According to TASK, an O vacancy near the interface of SiO2 with the polar basal-plane faces of 4H-SiC, model 3 (interface 2 between 4H-SiC (C face, (000-1)) and amorphous SiO2, 3.1 Å into the SiO2, 2 Si nearest neighbours) (remark: one site in one model; shallow levels aren't counted) has a lowest-energy charge state throughout the 4H-SiC gap of 0.00 e. At the DFT-r2SCAN level, an interstitial O atom close to the interface between Al2O3 and 4H-SiC(0001) (5.2 Å from interface 2 on the amorphous Al2O3 side, C face (000-1) of 4H-SiC, q = 0: 2 Al bonds, q = -2: 3 Al bonds) (remark: one site in one model; shallow levels aren't counted; its depth differs with its charge) shows a lowest-energy charge state throughout the 4H-SiC gap of -2 e.